Calculated properties

Si dangling bond (backed by three Si) with added OH near the interface of SiO2 on Si0.75Ge0.25(001) strained to Si, within Si₀.₇₅Ge₀.₂₅, 0.8 Å from interface no. 2 by HISS (remark: one site in one model; the site was built around H, so may be tight; a lower structure may be missing; its depth differs with its charge; not checked against measurements) → passivation reaction energy (negative if exothermic) exchanging atoms with O2 molecules and H2 molecules (Fermi level at mid-gap of Si0.75Ge0.25) -4.28 eV, passivation reaction energy (negative if exothermic) from H2O, releasing 1/2 H2 (Fermi level at mid-gap of Si0.75Ge0.25) -1.52 eV